Simulation summary

When a Te atom occupying an As lattice site in orthorhombic Ga4P2AsSb (P222_1) (site fraction 1/4) is calculated with DFT-PBEsol (remark: doubtful), the substitution energy is 0.86 eV.